Crystal & Symmetry & System & Theory & Remark & Result \\
\hline
Ag-Cu-Sn compound Ag$_2$CuSn & Pmmn, #59 & (100) surface plane, t$_{film}$ = 9.4 Å & RPBE & - & density of states within about 0.2 eV of the Fermi energy 0.301 states/eV per atom \\
VNbO$_4$ (vanadium niobium oxide) & I$\bar{4}$m2, #119 & (100) surface plane, t$_{film}$ = 7.7 Å & DFT (PBE) & - & density of states within about 0.2 eV of the Fermi energy 0.500 states/eV per atom; DOS spin polarization near E$_F$ 88.14 %; largest atomic spin magnetic moment 1.364 Bohr magnetons \\
Nb$_4$CoSi (niobium cobalt silicide) & P4/mcc, #124 & (101) surface plane, t$_{film}$ = 5.8 Å & r2SCAN meta-GGA & - & density of states within about 0.2 eV of the Fermi energy 0.949 states/eV per atom \\
Li-La-Bi compound LiLaBi$_2$ & P4/nmm, #129 & (100) surface plane, t$_{film}$ = 6.8 Å & DFT (PBEsol) & doubtful & density of states within about 0.2 eV of the Fermi energy 0.149 states/eV per atom \\
SrSnP & - & (100) film, about 9 Å thick (on the ordered crystal's own axes), with Ga for the outermost Sn & DFT (PBEsol) & doubtful & density of states within about 0.2 eV of the Fermi energy 0.268 states/eV per atom \\
FeB-type ZrGe & - & - & DFT (PBE) & - & density of states within about 0.2 eV of the Fermi energy 0.227 states/eV per atom \\
Hf-Ag compound Hf$_2$Ag & I4/mmm, #139 & (100) surface plane, t$_{film}$ = 6.4 Å & DFT (PBE) & - & density of states within about 0.2 eV of the Fermi energy 1.230 states/eV per atom \\
Na-Y-Ag-In compound NaYAgIn & P4mm, #99 & (110) surface plane, t$_{film}$ = 5.1 Å & DFT-LDA & doubtful & density of states within about 0.2 eV of the Fermi energy 0.434 states/eV per atom \\
(010)-oriented ordered CoSi$_{0.25}$Ge$_{0.75}$ surface & Cm, #8 & t$_{film}$ = 9.1 Å & r2SCAN meta-GGA & - & density of states within about 0.2 eV of the Fermi energy 0.688 states/eV per atom \\
Sc-Pb compound Sc$_3$Pb & I4/mmm, #139 & (100) surface plane, t$_{film}$ = 6.5 Å & DFT (PBE) & - & density of states within about 0.2 eV of the Fermi energy 1.729 states/eV per atom \\
Mo1 Se1 Te1 & Pmn2$_1$, #31 & isolated sheet, 2-layer & PBE+D3(BJ) & - & density of states within about 0.2 eV of the Fermi energy 0.304 states/eV per atom \\
IrO2 & P42/mnm & (100) surface, 6.7 Å film & DFT (PBEsol) & - & density of states within about 0.2 eV of the Fermi energy 0.788 states/eV per atom \\